Calculated properties

Compound & Space group & Case & Theory & Remark & Formation energy E_f [eV] \\
\hline
MgPb2SnTe4 & P2/m & neutral V_Pb center (site 2 of 2), 32-atom cell, chemical potentials of the pure elements & r2SCAN & doubtful & 1.21 \\